DFT results

* single V atom on freestanding 1T-PtS₂ monolayer with one S vacancy in the top S layer, relaxed adsorption geometry, approach from above: r2SCAN+rVV10 (remark: this method missed its lab check) height above the mid-plane of the sheet 1.16 Å
* one cesium atom on an unsupported GaSe monolayer with one selenium vacancy on the upper side, at the top of the penetration barrier: r2SCAN+rVV10 height above the mid-plane of the sheet -2.81 Å, Bader effective charge of Cs, positive for electron loss 0.74 e, Hirshfeld-partitioned spin magnetization on Cs 0.04 Bohr magnetons, spin moment of the whole cell (N↑ − N↓) 1 Bohr magnetons, minimum Cs–Se separation 3.04 Å, minimum Cs–Ga separation 3.79 Å
* one cadmium atom on free-standing monolayer 1H-TaS₂ with oxygen in place of one sulfur of the upper face, at the top of the penetration barrier: rev-vdW-DF2 height above the mid-plane of the sheet 2.17 Å, Bader effective charge of Cd, positive for electron loss 0.93 e, Hirshfeld-partitioned spin magnetization on Cd 0.00 Bohr magnetons, spin moment of the whole cell (N↑ − N↓) 0.0 Bohr magnetons, minimum Cd–O separation 2.09 Å, minimum Cd–S separation 2.53 Å
* one P atom on free-standing monolayer 1H-WS2 with one S vacancy in the upper face, where it lands from below: r2SCAN+rVV10 height above the sheet's mid-plane -3.64 Å, Bader net charge Q_P 0.28 e, local magnetic moment of P (PAW sphere) 0.38 Bohr magnetons, shortest guest–sheet P–S distance 2.03 Å, maximal single-atom displacement in the host sheet 0.05 Å, magnetic moment from the integrated net spin density 1 Bohr magnetons
* single Nb atom on freestanding 1T-TiS₂ monolayer with one S vacancy in the top S layer, at the minimum-energy position: r2SCAN+rVV10 (remark: a lower state that displaces an atom of the sheet isn't counted; a site away from the opening is lower) height above the mid-plane of the sheet 1.33 Å, Bader effective charge of Nb, positive for electron loss 1.26 e, minimum Nb–S separation 2.29 Å, minimum Nb–Ti separation 2.74 Å
* free-standing h-BN monolayer with one N vacancy and one H atom on its surface, binding site reached from the upper side, the two sides of the relaxed defect differing: r2SCAN+rVV10 height above the sheet's mid-plane 1.47 Å, Bader net charge Q_H -0.64 e, local magnetic moment of H (PAW sphere) 0.00 Bohr magnetons, shortest guest–sheet H–B distance 1.20 Å, maximal single-atom displacement in the host sheet 1.23 Å, magnetic moment from the integrated net spin density 0.00 Bohr magnetons
* one niobium atom on free-standing monolayer 1H-WS₂ with oxygen in place of one sulfur of the upper face, relaxed adsorption geometry, approach from above: r2SCAN+rVV10 (remark: this method missed its lab check) height above the mid-plane of the sheet 2.23 Å
* single Sc atom on freestanding 1T-HfSe₂ monolayer with one Se vacancy in the top Se layer, adatom binding site reached from the lower side: r2SCAN+rVV10 (remark: this method missed its lab check) height above the mid-plane of the sheet -2.38 Å
* Ti adatom on a free-standing 1H-MoS₂ monolayer with a single top-side S vacancy, biaxially stretched by 2%, adatom binding site reached from the lower side: r2SCAN+rVV10 (remark: this method missed its lab check) height above the mid-plane of the sheet -2.57 Å